{"compound": "cubic Mg₆O₈Sn", "space_group": "Fm3̄m", "method": "r2SCAN", "electron Fröhlich parameter α_e": 1.73, "binding energy of the electron polaron [meV]": 146, "electron polaron effective mass [m0]": 0.51, "Frohlich coupling strength for holes": 5.02, "stabilisation energy of the hole polaron [meV]": 445, "effective LO phonon energy ħω_LO [meV]": 82}
{"compound": "orthorhombic GeS₂Sn", "space_group": "Pmc2₁", "method": "r2SCAN+rVV10 and r2SCAN", "electron Fröhlich parameter α_e": 0.579, "binding energy of the electron polaron [meV]": 18, "electron polaron effective mass [m0]": 0.39, "Frohlich coupling strength for holes": 0.734, "stabilisation energy of the hole polaron [meV]": 23, "h⁺ polaron eff. mass [m0]": 0.62}